rev-vdW-DF2 predicts that BeSbO2F (P21) has a ρ of 4.68 g/cm³ and a formation energy with respect to competing phases of 123 meV atom⁻¹.
r2SCAN predicts that ordered Na0.5Li0.5MgBi (P-3m1) has a ρ of 5.19 g/cm³, a formation energy with respect to competing phases of 67 meV atom⁻¹ and a cohesive energy of 2.24 eV/atom.
r2SCAN gives Sr2MgIrO6 (I4/m) a ρ of 6.60 g/cm³, a formation energy with respect to competing phases of -74 meV atom⁻¹ and a cohesive energy of 5.27 eV/atom.
PBE predicts that the Ta-Os compound TaOs (P4/nmm) has a ρ of 18.88 g/cm³, a formation energy with respect to competing phases of 53 meV atom⁻¹, a cohesive energy of 8.49 eV/atom and a DOS at the Fermi level of 0.89 per eV per atom.
r2SCAN predicts that nickel diphosphide (R-3) has a ρ of 4.16 g/cm³, a formation energy with respect to competing phases of 280 meV atom⁻¹ and a cohesive energy of 3.96 eV/atom. In experiments on NiP2 (C2/c), the density is 4.576 g/cm³ (x-ray).
r2SCAN gives S2 Sc2 Se1 (Immm) a ρ of 3.39 g/cm³, a formation energy with respect to competing phases of 13 meV atom⁻¹ and a cohesive energy of 5.41 eV/atom.
r2SCAN+rVV10 predicts that the sodium lithium bismuth sulfide NaLi2BiS3 (P3m1) has a ρ of 3.94 g/cm³ and a cohesive energy of 3.39 eV/atom.
r2SCAN+D4 gives H5 N1 Si1 (Cmc2_1) a ρ of 1.07 g/cm³ and a formation energy with respect to competing phases of 130 meV atom⁻¹.
PBE predicts that CsSbF6 (R-3) has a ρ of 3.71 g/cm³, a formation energy with respect to competing phases of -124 meV atom⁻¹ and a cohesive energy of 3.86 eV/atom.
r2SCAN gives B10 C4 Sc5 (P2/m) a ρ of 3.45 g/cm³, a formation energy with respect to competing phases of 20 meV atom⁻¹, a cohesive energy of 6.61 eV/atom and a DOS at the Fermi level of 0.24 per eV per atom.
r2SCAN+rVV10 predicts that the nickel manganese iodide NiMnI (P4/nmm) has a ρ of 6.35 g/cm³, a formation energy with respect to competing phases of 520 meV atom⁻¹, a cohesive energy of 3.28 eV/atom and a DOS at the Fermi level of 0.36 per eV per atom.
r2SCAN gives the sodium iron indium oxide Na2FeInO4 (P2/m) a ρ of 5.07 g/cm³, a formation energy with respect to competing phases of 57 meV atom⁻¹ and a cohesive energy of 4.35 eV/atom.